Calculated properties

tetragonal Sr3SnS4 in I4/mmm, No. 139
functional: r2SCAN+rVV10
me* (∥ ab): 0.16 mₑ
effective mass of electrons along the crystallographic c axis: 2.4 mₑ

rhombohedral HgCd2O3 in R-3m, No. 166
functional: DFT-r2SCAN
me* (∥ ab): 0.22 mₑ
effective mass of electrons along the crystallographic c axis: 0.18 mₑ